r2SCAN+rVV10 run on CaIn2Bi2 (Cmcm) finished: L* = 87, a* value = 1, CIELAB yellow-blue coordinate b* = 3, chroma in the CIE L*a*b* colour space = 3
r2SCAN meta-GGA run on niobium tungsten boride (Nb₃WB₄) (Pm) finished: L* = 77, a* value = 0.00, CIELAB yellow-blue coordinate b* = 2, chroma in the CIE L*a*b* colour space = 2
r2SCAN meta-GGA run on BaCu₂Au₃ intermetallic (P6/mmm) finished: L* = 78, a* value = 4, CIELAB yellow-blue coordinate b* = 10, chroma in the CIE L*a*b* colour space = 10
r2SCAN meta-GGA run on YNi₃Al₂ intermetallic (P6/mmm) finished: L* = 73, a* value = 10, CIELAB yellow-blue coordinate b* = 3, chroma in the CIE L*a*b* colour space = 10
r2SCAN meta-GGA run on scandium palladium germanide (Sc₂Pd₃Ge₂) (C2/m) finished: L* = 76, a* value = 1, CIELAB yellow-blue coordinate b* = -1, chroma in the CIE L*a*b* colour space = 2
r2SCAN meta-GGA run on Sc2AuZn (P4/mmm) finished: L* = 72, a* value = -1, CIELAB yellow-blue coordinate b* = 7, chroma in the CIE L*a*b* colour space = 7
r2SCAN meta-GGA run on LaYGa₂ intermetallic (Fm-3m) finished: L* = 84, a* value = 0.00, CIELAB yellow-blue coordinate b* = 1, chroma in the CIE L*a*b* colour space = 1
r2SCAN meta-GGA run on Cu₈Ag intermetallic (I4/mmm) finished: L* = 86, a* value = 1, CIELAB yellow-blue coordinate b* = 8, chroma in the CIE L*a*b* colour space = 8
r2SCAN meta-GGA run on MgZn5Ga8 (I-4) finished: L* = 91, a* value = 0.00, CIELAB yellow-blue coordinate b* = -1, chroma in the CIE L*a*b* colour space = 1
r2SCAN meta-GGA run on calcium yttrium palladium phosphide (CaYPd₅P₂) (P4/mmm) finished: L* = 81, a* value = -1, CIELAB yellow-blue coordinate b* = 7, chroma in the CIE L*a*b* colour space = 7
r2SCAN meta-GGA run on YPd3Zn2 (P63/mmc) finished: L* = 76, a* value = -2, CIELAB yellow-blue coordinate b* = 9, chroma in the CIE L*a*b* colour space = 9
r2SCAN meta-GGA run on HfNiIrGa (F-43m) finished: L* = 70, a* value = 5, CIELAB yellow-blue coordinate b* = -2, chroma in the CIE L*a*b* colour space = 6
r2SCAN meta-GGA run on MgRh3B (Amm2) finished: L* = 80, a* value = -1, CIELAB yellow-blue coordinate b* = 2, chroma in the CIE L*a*b* colour space = 2
r2SCAN+rVV10 run on barium iridium gold antimonide (BaIrAuSb₂) (P4/nmm) finished: L* = 71, a* value = 2, CIELAB yellow-blue coordinate b* = 3, chroma in the CIE L*a*b* colour space = 4
r2SCAN+rVV10 run on Sn₄Te₂SeS (P2/m) finished: L* = 86, a* value = 3, CIELAB yellow-blue coordinate b* = 1, chroma in the CIE L*a*b* colour space = 3
r2SCAN meta-GGA run on Mg3Ni2Si4 (C2/m) finished: L* = 75, a* value = 2, CIELAB yellow-blue coordinate b* = -5, chroma in the CIE L*a*b* colour space = 6
r2SCAN meta-GGA run on calcium palladium arsenide (Ca₃Pd₂As₄) (C2/m) finished: L* = 71, a* value = 1, CIELAB yellow-blue coordinate b* = 0.00, chroma in the CIE L*a*b* colour space = 1
r2SCAN meta-GGA run on lanthanum rhodium antimonide (LaRh₃Sb) (Imma) finished: L* = 79, a* value = 1, CIELAB yellow-blue coordinate b* = 5, chroma in the CIE L*a*b* colour space = 5
r2SCAN meta-GGA run on V₆CS₂ (C2/m) finished: L* = 81, a* value = 1, CIELAB yellow-blue coordinate b* = 4, chroma in the CIE L*a*b* colour space = 4
r2SCAN meta-GGA run on SrPdGa intermetallic (P6₃/mmc) finished: L* = 83, a* value = -5, CIELAB yellow-blue coordinate b* = 4, chroma in the CIE L*a*b* colour space = 6
r2SCAN meta-GGA run on barium copper gold arsenide (Ba₂CuAu₃As₄) (P-4m2) finished: L* = 70, a* value = 1, CIELAB yellow-blue coordinate b* = 0.00, chroma in the CIE L*a*b* colour space = 1
r2SCAN meta-GGA run on CrZn₆ intermetallic (Fm-3m) finished: L* = 83, a* value = 1, CIELAB yellow-blue coordinate b* = 0.00, chroma in the CIE L*a*b* colour space = 1
r2SCAN meta-GGA run on YMgPt₆ intermetallic (P4/mmm) finished: L* = 80, a* value = -4, CIELAB yellow-blue coordinate b* = -8, chroma in the CIE L*a*b* colour space = 9
r2SCAN meta-GGA run on TaNbP2 (Imm2) finished: L* = 75, a* value = -1, CIELAB yellow-blue coordinate b* = 4, chroma in the CIE L*a*b* colour space = 4
r2SCAN meta-GGA run on MgPd₅ intermetallic (C2/m) finished: L* = 83, a* value = 1, CIELAB yellow-blue coordinate b* = 4, chroma in the CIE L*a*b* colour space = 4
r2SCAN meta-GGA run on La₅PtZn₂ intermetallic (Pbam) finished: L* = 84, a* value = -3, CIELAB yellow-blue coordinate b* = 6, chroma in the CIE L*a*b* colour space = 6
r2SCAN+U+rVV10 run on potassium copper bromide (K₃Cu₂Br₇) (I4/mmm) finished: L* = 29, a* value = 9, CIELAB yellow-blue coordinate b* = 23, chroma in the CIE L*a*b* colour space = 24
r2SCAN meta-GGA run on Y₄Ir₇Sn₆ intermetallic (Im-3m) finished: L* = 78, a* value = 0.00, CIELAB yellow-blue coordinate b* = 3, chroma in the CIE L*a*b* colour space = 3
r2SCAN meta-GGA run on Ba₃Pd₄In₄ intermetallic (Immm) finished: L* = 73, a* value = 9, CIELAB yellow-blue coordinate b* = -6, chroma in the CIE L*a*b* colour space = 11
r2SCAN+rVV10 run on Y₄Sb₂AsSe (P2/m) finished: L* = 65, a* value = 0.00, CIELAB yellow-blue coordinate b* = 0.00, chroma in the CIE L*a*b* colour space = 0.00
r2SCAN meta-GGA run on barium strontium platinum boride (BaSr₂Pt₇B₂) (R-3m) finished: L* = 78, a* value = 2, CIELAB yellow-blue coordinate b* = 4, chroma in the CIE L*a*b* colour space = 5
r2SCAN meta-GGA run on zirconium nickel phosphide (Zr₂NiP₂) (P6₃/mmc) finished: L* = 79, a* value = -7, CIELAB yellow-blue coordinate b* = 10, chroma in the CIE L*a*b* colour space = 12